We ran HSE06 (partly with r²SCAN force constants) + T-matrix and Boltzmann transport on a zirconium substitutional on zinc in ZnInGaO₄ in R3m, no. 160 (ordered model, q = +2, n_def = 1×10²⁰ cm⁻³, without phonon-carrier scattering) (remark: the same calculation in r2SCAN missed its lab check on dopants that give free carriers; the defect's scattering is probably a little low; the real, disordered material conducts heat much less well) and found that its mean phonon relaxation rate due to defect scattering at 0.5 THz is 0.012 ns⁻¹ and its mean phonon relaxation rate due to defect scattering at 1.5 THz is 1.5 ns⁻¹.